DFT results

According to PBEsol, LiPd2Sn (No. 225) has a formation energy of -0.67 eV atom⁻¹.

At the r²SCAN+rVV10 level, STe5Ti3 (No. 156) shows a formation energy of -0.96 eV atom⁻¹.

At the PBEsol level, Ni7Zn (No. 225) shows a formation energy of -0.07 eV atom⁻¹.

At the r²SCAN+SOC level, Br3IRb4 (No. 65) shows a formation energy of -2.01 eV atom⁻¹.

According to TM, AgMgPdSr (No. 160) (remark: doubtful: it includes the strain energy of another functional's geometry) has a formation energy of -0.31 eV atom⁻¹.

According to PBEsol, IrTi3 (No. 225) has a formation energy of -0.54 eV atom⁻¹.

At the revTPSS level, Br4KRb2Tl (No. 10) (remark: doubtful: it includes the strain energy of another functional's geometry) shows a formation energy of -1.62 eV atom⁻¹.

At the MACE-MPA-0 (machine-learned potential) level, CaRb2S4Th (No. 10) shows a formation energy of -1.80 eV atom⁻¹.